Compound; Symmetry; Functional; Average DOS within approximately ±0.2 eV of the Fermi level [states/eV per atom]; Spin polarization near the Fermi level [%]; Maximum local spin moment [μB]
Nb2Mn3Al; P4/mmm; r²SCAN; 0.740; -1.60; 3.086